compound  case  theory  remark  0 K emission peak width (FWHM) for capture of a CBM electron by the +6 charge state [eV]
baddeleyite-type hafnium oxide  W in an interstitial position (W_i), net spin 0 μB at charge +6 and 1 μB at charge +5  DD-r²SCAN  an unsure charge correction; such values missed their lab check  0.52